Calculated properties

With LAK, we obtain for SnSe3 (P4/mmm, No. 123) a V/N of 26 Å3/atom.